crystal  space group  functional  magnetization M [μB/atom]
tetragonal Hf$_2$Ru$_3$In$_2$  I4/mmm  r²SCAN  0.0
cubic K$_8$Na$_3$GaAl$_4$F$_{24}$  Pm$\bar{3}$m  r²SCAN  0.0
SrH2Te2O8  C2/c  r²SCAN  0.0
orthorhombic Zr$_2$Sn  Pnma  r²SCAN  0.0